We ran DFT-PBEsol on Ga7AlP2As6 (R3) (-1.2% biaxial strain in the (0001) plane) and found that its energy relative to the unstrained cell is 3.003 meV/atom and its mean in-plane stress, positive in tension is -1.926 GPa.
We ran DFT (r2SCAN) on Tl3SbS3 (R3m) (uniaxial strain ε = +1.5% along [11-20]) and found that its energy relative to the unstrained cell is 0.420 meV/atom and its uniaxial stress, positive in tension is 0.292 GPa.
When Ba10InAl10Bi (Pmm2) ((001) biaxial strain, ε∥ = +2.4%, ε⊥ = 0) is calculated with SevenNet-l3i5 (machine-learned potential), the energy relative to the unstrained cell is 7.070 meV/atom and the mean in-plane stress, positive in tension is 1.362 GPa.
When Ga3AlP2As2 (Cm) (uniaxial strain ε = -0.75% along [001]) is calculated with DFT-PBE, the energy relative to the unstrained cell is 0.453 meV/atom and the uniaxial stress, positive in tension is -0.873 GPa.
When Co3Pd (Imm2) (-3.6% biaxial strain in the (010) plane, other dimensions held) is calculated with MEAM (force field), the energy relative to the unstrained cell is 72.79 meV/atom and the mean in-plane stress, positive in tension is -29.31 GPa.
When Ni2P (P-62m) (-1.2% uniaxial strain along [0001]) is calculated with MACE-MPA-0 (machine-learned potential), the energy relative to the unstrained cell is 0.570 meV/atom and the uniaxial stress, positive in tension is -1.340 GPa.
We ran DFT-PBE on NaSr3BiO6 (R-3c) (+1.2% uniaxial strain along [1-100]) and found that its energy relative to the unstrained cell is 0.576 meV/atom and its uniaxial stress, positive in tension is 1.121 GPa.
When ordered Na0.75Li0.25S (P-6m2) (-3% strain along [0001], no Poisson relaxation) is calculated with PET-MAD-S 1.6 (machine-learned potential), the energy relative to the unstrained cell is 3.472 meV/atom and the uniaxial stress, positive in tension is -1.864 GPa.